4H-SiC (space group P6₃mc) with 1.56% of the Si atoms replaced by As (7.6×10²⁰ cm⁻³), periodic array of neutral dopants, site beside 4 C (quasi-cubic), at the undoped r2SCAN lattice, site symmetry 3m, no spin-orbit coupling | LAK on r2SCAN geometries (remark: the same calculation in HSE06 missed its lab check; another form is close in energy, and other methods may prefer it) | Fermi level position with respect to the valence band edge (EF − Ev) 3.233 eV | electron conductivity effective mass 0.461 m₀ | Drude plasma frequency 1.50 eV
ZnO (P63mc) with Nb on 2.08% of the Zn sites (8.8×10²⁰ cm⁻³), periodic array of neutral dopants, at the undoped r2SCAN lattice, site symmetry m, no spin-orbit coupling | TASK on r2SCAN geometries (remark: the same calculation in HSE06 missed its lab check; another form is close in energy, and other methods may prefer it; the Fermi level is uncertain; dopant states pin the Fermi level, so the carrier count is an estimate) | Fermi level position with respect to the valence band edge (EF − Ev) 3.278 eV | energy upshift ΔE of the fundamental absorption edge 1.371 eV
4H-SiC (space group P6₃mc) with 1.56% of the Si atoms replaced by Sb (7.6×10²⁰ cm⁻³), periodic array of neutral dopants, site beside 4 C (hexagonal), at the undoped r2SCAN lattice, site symmetry 3m, no spin-orbit coupling | HSE06 on r2SCAN geometries (remark: this method missed its lab check; another form is close in energy, and other methods may prefer it) | Fermi level position with respect to the valence band edge (EF − Ev) 3.374 eV | electron conductivity effective mass 0.412 m₀ | Drude plasma frequency 1.59 eV
3C polytype of SiC (F-43m) with nitrogen substituting for 6.25% of the carbon at a dopant density of 3.0×10²¹ cm⁻³, periodic array of neutral dopants, at the undoped r2SCAN lattice, no spin-orbit coupling | HSE06 on r2SCAN geometries (remark: this method missed its lab check; the Fermi level is uncertain) | Fermi level position with respect to the valence band edge (EF − Ev) 3.175 eV
β-Ga2O3 (space group C2/m) doped with 9.5×10²⁰ cm⁻³ W substituting for 2.5% of the Ga, periodic array of neutral dopants, site beside 6 O, at the undoped r2SCAN lattice, no spin-orbit coupling | LAK on r2SCAN geometries (remark: the same calculation in HSE06 missed its lab check; dopant states pin the Fermi level, so the carrier count is an estimate) | Fermi level position with respect to the valence band edge (EF − Ev) 3.477 eV | energy upshift ΔE of the fundamental absorption edge 0.231 eV
InGaZnO4:Ce (R3m, 25% substitution on the In site, [Ce] = 3.1×10²¹ cm⁻³), crystal with Ga and Zn in separate layers, periodic array of neutral dopants, at the undoped r2SCAN lattice, no spin-orbit coupling | LAK on r2SCAN geometries (remark: the same calculation in HSE06 missed its lab check; dopant states pin the Fermi level, so the carrier count is an estimate) | Fermi level position with respect to the valence band edge (EF − Ev) 2.898 eV | energy upshift ΔE of the fundamental absorption edge 0.920 eV
As-site-doped InAs (F-43m) with 6.6×10²⁰ Te atoms per cm³ (3.7% of that sublattice), periodic array of neutral dopants, at the undoped r2SCAN+rVV10 lattice, no spin-orbit coupling | TASK on r2SCAN geometries (remark: the same calculation in HSE06 missed its lab check; the sampled k-points may miss some valleys) | Fermi level position with respect to the valence band edge (EF − Ev) 1.945 eV | energy upshift ΔE of the fundamental absorption edge 1.410 eV | electron conductivity effective mass 0.265 m₀ | Drude plasma frequency 1.85 eV
InGaZnO4:Zr (R3m, 11.1% substitution on the In site, [Zr] = 1.4×10²¹ cm⁻³), crystal with Ga and Zn in separate layers, periodic array of neutral dopants, at the undoped r2SCAN lattice, no spin-orbit coupling | TASK on r2SCAN geometries (remark: the same calculation in HSE06 missed its lab check) | Fermi level position with respect to the valence band edge (EF − Ev) 3.913 eV | energy upshift ΔE of the fundamental absorption edge 1.257 eV | electron conductivity effective mass 0.492 m₀ | Drude plasma frequency 1.96 eV